HSE06+D3(BJ) run on alpha-SnO finished: calculated Eg (direct) = 2.604 eV; vs observed: smallest direct gap = 2.27 eV
PET-OMat-S (machine-learned potential) run on Ti2Sn (P63/mmc), -1.2% biaxial strain in the (10-10) plane finished: E(ε) − E(0) = 3.471 meV atom⁻¹, average in-plane normal stress (+ tensile, − compressive) = -2.568 GPa